Simulation summary

Calculations on Cr on Y's site in rhombohedral YOF (R-3m) with r2SCAN with HSE06 band edges (remark: less sure for a partly filled d or f shell; a charge may not be stable; the carriers may be the host's own; the host's gap may be too narrow; this method missed its lab check) yield a charge-state transition level (3-/2-) referenced to the VBM of 6.62 eV and a charge-state transition level (3-/2-) under the CBM of 0.02 eV. Calculations on the reaction O-Si(SiCl3)Cl2* + OH → O-Si(SiCl3)Cl(OH)* + Cl (ligand's substitution by a radical; following O-H* + Si2Cl6 → O-Si(SiCl3)Cl2* + HCl; the grafted Si is bonded to one O of the surface; SiCl3 = trichlorosilyl) on hydroxylated α-cristobalite SiO2(101) (single silanols, 4.9 OH/nm²) (1.63 nm² cell) with HSE06-D3(BJ)//r2SCAN+rVV10 (remark: not checked against measurements) yield an adsorption energy E_ads of the reactant (negative = exothermic) of -0.12 eV, a ΔE from infinitely separated reactants to infinitely separated products of -0.71 eV, an energy of the separated products relative to the separated reactants for the best site identified of -0.93 eV, a ΔE (separated reactants → adsorbed products, before desorption) of -0.92 eV and a ΔE for desorption of the volatile product of 0.21 eV. With HISS, we obtain for a vacancy on the O sublattice in rutile germanium dioxide (net spin 0 μB at charge +2 and 1 μB at charge +1) (remark: one charge is never the lowest (negative U); such values missed their lab check) a vertical defect-to-conduction-band transition energy, initial charge +1 of 2.98 eV and a classical (Franck-Condon) emission energy for radiative hole capture at charge +1 of 2.06 eV. Calculations on Mg on Hf's site next to W on Hf's site in HfZrO4 (Pc) (polar orthorhombic phase, Hf and Zr in alternate (001) planes, charge -2, spin 1, about C1 symmetry, nucleus: O with 1 W at 2.02 Å and 2 Zr at 2.06 to 2.16 Å, 2.02 Å from the atom with the most spin) with r2SCAN on HSE06 geometries yield a ¹⁷O NQCC of -2.58 MHz and an atomic spin population (Voronoi partitioning) of 0.068 electrons. With optB88-vdW//rev-vdW-DF2, we obtain for CH3OH* + Cl* → CH3O* + HCl* on Rh(211) predosed to 5.6 Cl per nm² (1.07 nm² cell) (remark: not checked against measurements) a ΔE_rxn (species adsorbed separately) of 0.84 eV. Calculations on a substitutional Al impurity at the B site neighboring B on the N site in h-boron nitride (P63/mmc) (at the measured lattice, charge +2, atom: B with 3 N at 1.53 to 1.67 Å and 1 Al at 2.11 Å, part of the defect) with PBEsol ΔSCF on r2SCAN geometries (remark: such values missed their lab check, which had only other elements) yield an EB(B 1s) − EB(B 1s, perfect crystal) of 2.21 eV. Calculations on Tc on Ti's site in rutile TiO2 (P42/mnm) (charge -2, spin 3/2, about Cs symmetry) with HSE06 (remark: this charge is never the stable one) yield a total spin population on the O atoms of 0.36 electrons, a total spin population on the Tc atoms of 1.69 electrons and a total spin population on the Ti atoms of 0.95 electrons. With RPBE//rev-vdW-DF2, we obtain for the formation of C* and H* from surface-bound CH on the (111) facet of Ir with preadsorbed O at an areal density of 9.7 nm⁻² (1.03 nm² cell) (remark: the layer rearranges into a higher form than its reference, and a lower one may exist; the barrier may be too high, as the path starts above the reactants' lowest state; the search may have missed a lower arrangement of the layer) an ETS − EIS, with the adsorbed reactant as initial state of 1.75 eV and a reverse barrier referenced to the products adsorbed separately of 0.09 eV. With ωB97M-V/C-PCM//B3LYP-D4, we obtain for the aqueous cleavage of the Si-O bond of SiF3-OSi(OH)3 (a cluster model of SiO2) by water (6 further explicit waters, in pure water, associative path) (remark: this method missed its lab check; the vibrations don't confirm a saddle) a relative Gibbs energy of TS4 (Si-O bond breaking, 25 °C, separated reactants set to zero) of 19.0 kJ mol⁻¹. With PBE0-D3(BJ) on r2SCAN+rVV10 geometries, we obtain for the reaction Si-Si + H2 → Si-H + H-Si of one molecule with one Si-Si bond in amorphous SiOₓ with x = 1.5 (modelled as Si44O66) (at one 2.36 Å bond picked for a low transition state, with the attacked Si bonded to 2 O and 2 Si, and the leaving Si to 2 O and 2 Si at angles of 97°, 115° and 117° to the bond) (remark: barely checked against measurements; the glass is a bond-switching model; other bonds change too; probably about 0.2 eV too low, to judge by coupled cluster on molecules; the highest of 2 saddles) an energy of the activated complex relative to the free gas and the bare glass of 1.76 eV and an activation barrier ΔE‡ referenced to the molecule's most stable precursor state at the bond of 1.49 eV. Calculations on substitutional Na in tungsten (W) (Pm-3n) (the lowest of the inequivalent sites) with optB86b-vdW on r2SCAN geometries (remark: not checked against measurements) yield an E_sol(Na) vs. bulk Na of 4.17 eV. With rev-vdW-DF2, we obtain for the band of the bend of CH bonded to two C, Pt and Ru (mixed with the C-C stretch of CH bonded to two C, Pt and Ru; C-C stretch of CH2 bonded to C and Ru; the 4th highest in wavenumber of 8 such; one mode per cell) at the reacting site after the step Pt(MeCp)Me3 → C9H15Pt* + H* (Pt(MeCp)Me3 dissociates at a C-H bond of the ring's methyl) on bare Ru(0001) (1.0 nm² cell) (remark: not checked against measurements; the product may have lower forms) an absolute IR intensity A per cell (E-field perpendicular to the surface) of 0.1 km/mol. Calculations on a near-interface As dangling bond in Al2O3/In0.5Ga0.5As(110) with two As-Ga back bonds and one As-In back bond (1.1 Å into the In0.5Ga0.5As from interface 2, the lower (110) face of In0.5Ga0.5As against Al2O3, total charge -1, reaction: As-H + H in a bond of the channel → bare As + H2) with HSE06 (remark: one path at one site in one model; the bonds that change differ from those named; the reactants have a lower arrangement; not checked against measurements) yield an activation barrier in the forward direction of 0.54 eV. Calculations on the gas-phase ligand-exchange reaction TaH3F2 + SiH4 → TaH4F + SiH3F with PW6B95-D3(BJ)//ωB97X-D3(BJ) (remark: not checked against measurements) yield an enthalpy of reaction at 298 K of 110.1 kJ mol⁻¹. With LAK on r2SCAN geometries, we obtain for an In atom (bonded to 5 O; 3.90 Å from the defect) at an O vacancy holding one H (charge +1; as H on metal; the missing O was bonded to 3 In and 2 Zn; nearest metals Zn at 1.9 Å, In at 2.1 Å, In at 2.5 Å, In at 2.7 Å and Zn at 2.7 Å) in non-crystalline In-Zn oxide of metal composition In:Zn = 1:2 (remark: such values missed their lab check, which had only other elements; a learned potential made the glass) an indium-115 quadrupolar coupling C_Q of 144 MHz. With r2SCAN + T-matrix and Boltzmann transport, we obtain for a substitutional As impurity at the N site in β-silicon nitride (P63/m) (6h N site, charge -2, As relaxed off the site, no free-carrier scattering, 1e20 defects/cm³, averaged over directions) (remark: this method missed its lab check on dopants that give free carriers; the defect's scattering is probably a little low; may not be converged in the phonon mesh; this method makes the pure crystal's conductivity far too high; a defect's relative effect may be much too large) a drop in κ_lat at T = 300 K of 70 %.